Q: What does r2SCAN meta-GGA give for Cd1 O4 Pu1 (C2/m)?
A: The heat of formation is -2.15 eV per atom.

Task: estimate the r2SCAN meta-GGA result for SrMnGe (P4/nmm).
Answer: heat of formation -0.58 eV per atom

Task: estimate the r2SCAN meta-GGA result for Mg1 Rh7 (Fm-3m).
Answer: heat of formation -0.15 eV per atom

Task: estimate the r2SCAN meta-GGA result for Fe5 Ni1 (Cmmm).
Answer: heat of formation -0.04 eV per atom